With HSE06, we obtain for an interstitial nitrogen atom in Ge (germanium) a nearest-neighbor N-Ge distance (charge state -1) of 1.76 angstrom.